Calculated properties

1. single Mo_Ru defect on a site 2.3 Å under the stepped (10-15) surface of Ru: r²SCAN+rVV10 on rescaled rev-vdW-DF2 geometries (remark: the same calculation in rev-vdW-DF2 missed its lab check on pure metals) substitution energy (Mo taken from solid Mo, Ru returned to solid Ru) -0.59 eV, segregation energy (from the like site 3.9 Å deep, negative if this site is favored) -0.25 eV
2. one C atom replacing one Si atom 1.9 Å under the Si-terminated (011) face of PtSi, unit cell with b < a < c, C leaves the site during geometry optimization: r²SCAN+rVV10 on rescaled rev-vdW-DF2 geometries (remark: the same calculation in rev-vdW-DF2 missed its lab check on pure metals) substitution energy (C taken from gaseous CH4 minus 2 H2, Si returned to solid Si) 4.86 eV, segregation energy (from the like site 5.1 Å deep, negative if this site is favored) -0.31 eV
3. one Hf atom replacing one Al atom 5.4 Å under the Al-terminated (110) face of Al<sub>3</sub>Ti: r²SCAN+rVV10 on rescaled rev-vdW-DF2 geometries (remark: the same calculation in rev-vdW-DF2 missed its lab check on pure metals) substitution energy (Hf taken from solid Hf, Al returned to solid Al) 1.26 eV
4. Al in place of one Ir atom 2.3 Å below the Al/Ir-terminated IrAl(110) surface: rev-vdW-DF2 (remark: this method missed its lab check on pure metals) substitution energy (Al taken from solid Al, Ir returned to solid Ir) 1.09 eV, segregation energy (from the like site 4.4 Å deep, negative if this site is favored) -0.76 eV
5. single Ti_Mo defect on a site 2.3 Å under the stepped (321) surface of Mo: RPBE on rescaled rev-vdW-DF2 geometries (remark: the same calculation in rev-vdW-DF2 missed its lab check on pure metals) substitution energy (Ti taken from solid Ti, Mo returned to solid Mo) -0.87 eV, segregation energy (from the like site 4.0 Å deep, negative if this site is favored) -0.08 eV
6. Cu(100) with one top-layer Cu atom replaced by I, I does not stay on-site when relaxed: RPBE on rescaled rev-vdW-DF2 geometries (remark: the same calculation in rev-vdW-DF2 missed its lab check on pure metals; metastable, as the impurity lies lower away from the site) substitution energy (I taken from gaseous HI minus ½ H2, Cu returned to solid Cu) -0.81 eV, segregation energy (from the like site 5.4 Å deep, negative if this site is favored) -3.49 eV
7. Ga in place of one Si atom in the top plane of the Si-terminated hexagonal MoSi2(10-11) surface: BEEF-vdW on rescaled rev-vdW-DF2 geometries (remark: the same calculation in rev-vdW-DF2 missed its lab check on pure metals) substitution energy (Ga taken from gaseous GaH3 minus 3/2 H2, Si returned to solid Si) -1.39 eV, segregation energy (from the like site 4.5 Å deep, negative if this site is favored) -0.63 eV
8. As_Mo defect 2.4 Å beneath the Si-terminated (110) surface of Mo<sub>3</sub>Si: BEEF-vdW on rescaled rev-vdW-DF2 geometries (remark: the same calculation in rev-vdW-DF2 missed its lab check on pure metals) substitution energy (As taken from gaseous AsH3 minus 3/2 H2, Mo returned to solid Mo) 1.20 eV, segregation energy (from the like site 4.1 Å deep, negative if this site is favored) 0.09 eV